Relaxed structures from a DFT study of CHCHCCHCCH adsorbed on Ir(100)

They can include metastable forms and reference structures, such as a clean host or a free molecule. Learned potentials proposed many of the starting structures, and made any amorphous part.

A slab (C6H4Ir80), relaxed in rev-vdW-DF2 with the first 48 atoms held:
90
Lattice="10.9144 0 0 0 10.9144 0 0 0 25" pbc="T T F"
Ir 0 0 6
Ir 2.729 0 6
Ir 5.457 0 6
Ir 8.186 0 6
Ir 0 2.729 6
Ir 2.729 2.729 6
Ir 5.457 2.729 6
Ir 8.186 2.729 6
Ir 0 5.457 6
Ir 2.729 5.457 6
Ir 5.457 5.457 6
Ir 8.186 5.457 6
Ir 0 8.186 6
Ir 2.729 8.186 6
Ir 5.457 8.186 6
Ir 8.186 8.186 6
Ir 1.364 1.364 7.929
Ir 4.093 1.364 7.929
Ir 6.822 1.364 7.929
Ir 9.55 1.364 7.929
Ir 1.364 4.093 7.929
Ir 4.093 4.093 7.929
Ir 6.822 4.093 7.929
Ir 9.55 4.093 7.929
Ir 1.364 6.822 7.929
Ir 4.093 6.822 7.929
Ir 6.822 6.822 7.929
Ir 9.55 6.822 7.929
Ir 1.364 9.55 7.929
Ir 4.093 9.55 7.929
Ir 6.822 9.55 7.929
Ir 9.55 9.55 7.929
Ir 0 0 9.859
Ir 2.729 0 9.859
Ir 5.457 0 9.859
Ir 8.186 0 9.859
Ir 0 2.729 9.859
Ir 2.729 2.729 9.859
Ir 5.457 2.729 9.859
Ir 8.186 2.729 9.859
Ir 0 5.457 9.859
Ir 2.729 5.457 9.859
Ir 5.457 5.457 9.859
Ir 8.186 5.457 9.859
Ir 0 8.186 9.859
Ir 2.729 8.186 9.859
Ir 5.457 8.186 9.859
Ir 8.186 8.186 9.859
Ir 1.382 1.37 11.784
Ir 4.093 1.37 11.805
Ir 6.818 1.381 11.808
Ir 9.553 1.361 11.803
Ir 1.348 4.098 11.836
Ir 4.077 4.103 11.815
Ir 6.811 4.103 11.81
Ir 9.55 4.083 11.822
Ir 1.346 6.809 11.846
Ir 4.085 6.824 11.829
Ir 6.824 6.834 11.834
Ir 1.384 9.516 11.789
Ir 4.101 9.541 11.813
Ir 6.827 9.561 11.829
Ir 9.552 9.551 11.804
Ir 9.551 6.824 11.862
Ir 5.43 0.01 13.631
Ir 2.727 2.723 13.632
Ir 5.424 2.74 13.633
Ir 5.448 5.464 13.64
Ir 2.72 8.182 13.645
Ir 5.461 8.189 13.646
Ir 0.131 10.889 13.615
Ir 2.747 10.906 13.618
Ir 8.072 0.037 13.71
Ir 0.062 2.635 13.691
Ir 8.086 2.744 13.708
Ir 8.178 5.449 13.694
Ir 2.711 5.457 13.65
Ir 8.219 8.249 13.736
Ir 10.882 8.223 13.739
Ir 10.868 5.361 13.774
C 9.684 10.614 15.055
C 9.59 2.254 15.162
C 9.555 9.153 15.177
C 9.48 4.842 15.266
C 9.1 0.905 15.597
C 9.015 3.488 15.646
H 9.441 5.569 16.093
H 9.493 8.699 16.179
H 8.427 0.868 16.464
H 8.316 3.45 16.496

A slab (C6H4Ir80), relaxed in rev-vdW-DF2 with the first 48 atoms held:
90
Lattice="10.9144 0 0 0 10.9144 0 0 0 25" pbc="T T F"
Ir 0 0 6
Ir 2.729 0 6
Ir 5.457 0 6
Ir 8.186 0 6
Ir 0 2.729 6
Ir 2.729 2.729 6
Ir 5.457 2.729 6
Ir 8.186 2.729 6
Ir 0 5.457 6
Ir 2.729 5.457 6
Ir 5.457 5.457 6
Ir 8.186 5.457 6
Ir 0 8.186 6
Ir 2.729 8.186 6
Ir 5.457 8.186 6
Ir 8.186 8.186 6
Ir 1.364 1.364 7.929
Ir 4.093 1.364 7.929
Ir 6.822 1.364 7.929
Ir 9.55 1.364 7.929
Ir 1.364 4.093 7.929
Ir 4.093 4.093 7.929
Ir 6.822 4.093 7.929
Ir 9.55 4.093 7.929
Ir 1.364 6.822 7.929
Ir 4.093 6.822 7.929
Ir 6.822 6.822 7.929
Ir 9.55 6.822 7.929
Ir 1.364 9.55 7.929
Ir 4.093 9.55 7.929
Ir 6.822 9.55 7.929
Ir 9.55 9.55 7.929
Ir 0 0 9.859
Ir 2.729 0 9.859
Ir 5.457 0 9.859
Ir 8.186 0 9.859
Ir 0 2.729 9.859
Ir 2.729 2.729 9.859
Ir 5.457 2.729 9.859
Ir 8.186 2.729 9.859
Ir 0 5.457 9.859
Ir 2.729 5.457 9.859
Ir 5.457 5.457 9.859
Ir 8.186 5.457 9.859
Ir 0 8.186 9.859
Ir 2.729 8.186 9.859
Ir 5.457 8.186 9.859
Ir 8.186 8.186 9.859
Ir 1.378 1.388 11.842
Ir 4.093 1.364 11.839
Ir 6.816 1.352 11.815
Ir 9.556 1.359 11.813
Ir 1.373 4.106 11.826
Ir 4.107 4.086 11.823
Ir 6.835 4.076 11.792
Ir 9.555 4.088 11.808
Ir 1.36 6.846 11.82
Ir 4.095 6.809 11.818
Ir 6.826 6.813 11.797
Ir 9.545 6.825 11.803
Ir 4.096 9.54 11.824
Ir 6.811 9.546 11.825
Ir 1.365 9.561 11.821
Ir 9.541 9.556 11.812
Ir 8.176 0.003 13.64
Ir 10.907 0.013 13.638
Ir 5.513 2.699 13.641
Ir 8.196 2.721 13.631
Ir 10.906 2.732 13.646
Ir 8.186 5.448 13.626
Ir 10.865 5.465 13.63
Ir 8.186 8.18 13.629
Ir 10.873 8.2 13.637
Ir 2.724 0.026 13.695
Ir 5.551 5.408 13.68
Ir 5.537 8.114 13.688
Ir 2.625 8.212 13.711
Ir 5.436 10.848 13.746
Ir 2.797 2.782 13.761
Ir 2.569 5.506 13.756
C 4.141 5.302 15.129
C 4.159 7.881 15.172
C 3.273 4.125 15.26
C 4.073 10.448 15.267
C 3.616 6.581 15.606
C 3.59 9.119 15.65
H 4.042 0.286 16.068
H 2.721 3.984 16.203
H 2.894 6.584 16.435
H 2.889 9.082 16.497

A slab (C6H4Ir80), relaxed in rev-vdW-DF2 with the first 48 atoms held:
90
Lattice="10.9144 0 0 0 10.9144 0 0 0 25" pbc="T T F"
Ir 0 0 6
Ir 2.729 0 6
Ir 5.457 0 6
Ir 8.186 0 6
Ir 0 2.729 6
Ir 2.729 2.729 6
Ir 5.457 2.729 6
Ir 8.186 2.729 6
Ir 0 5.457 6
Ir 2.729 5.457 6
Ir 5.457 5.457 6
Ir 8.186 5.457 6
Ir 0 8.186 6
Ir 2.729 8.186 6
Ir 5.457 8.186 6
Ir 8.186 8.186 6
Ir 1.364 1.364 7.929
Ir 4.093 1.364 7.929
Ir 6.822 1.364 7.929
Ir 9.55 1.364 7.929
Ir 1.364 4.093 7.929
Ir 4.093 4.093 7.929
Ir 6.822 4.093 7.929
Ir 9.55 4.093 7.929
Ir 1.364 6.822 7.929
Ir 4.093 6.822 7.929
Ir 6.822 6.822 7.929
Ir 9.55 6.822 7.929
Ir 1.364 9.55 7.929
Ir 4.093 9.55 7.929
Ir 6.822 9.55 7.929
Ir 9.55 9.55 7.929
Ir 0 0 9.859
Ir 2.729 0 9.859
Ir 5.457 0 9.859
Ir 8.186 0 9.859
Ir 0 2.729 9.859
Ir 2.729 2.729 9.859
Ir 5.457 2.729 9.859
Ir 8.186 2.729 9.859
Ir 0 5.457 9.859
Ir 2.729 5.457 9.859
Ir 5.457 5.457 9.859
Ir 8.186 5.457 9.859
Ir 0 8.186 9.859
Ir 2.729 8.186 9.859
Ir 5.457 8.186 9.859
Ir 8.186 8.186 9.859
Ir 4.109 1.34 11.833
Ir 1.363 1.358 11.825
Ir 6.828 1.373 11.826
Ir 9.557 1.373 11.817
Ir 1.372 4.084 11.808
Ir 4.088 4.089 11.799
Ir 6.819 4.092 11.802
Ir 9.561 4.101 11.802
Ir 1.357 6.817 11.829
Ir 4.094 6.826 11.82
Ir 6.813 6.812 11.816
Ir 9.543 6.829 11.805
Ir 4.1 9.537 11.83
Ir 1.364 9.551 11.821
Ir 6.818 9.56 11.816
Ir 9.551 9.56 11.815
Ir 10.913 0.001 13.645
Ir 0.005 2.742 13.636
Ir 2.733 2.729 13.635
Ir 5.452 2.753 13.63
Ir 8.192 2.768 13.626
Ir 2.734 5.44 13.636
Ir 5.447 5.426 13.629
Ir 2.729 8.178 13.641
Ir 2.716 10.907 13.642
Ir 8.211 0.057 13.707
Ir 8.166 5.419 13.7
Ir 10.905 5.46 13.709
Ir 0.006 8.146 13.717
Ir 5.406 8.12 13.738
Ir 8.269 8.326 13.717
Ir 5.4 0.029 13.752
C 8.705 6.773 15.119
C 10.178 6.731 15.182
C 6.721 8.361 15.241
C 6.891 10.895 15.273
C 6.217 9.683 15.647
C 7.917 7.788 15.798
H 6.83 0.82 15.975
H 10.689 6.746 16.158
H 5.502 9.708 16.478
H 8.411 8.364 16.592
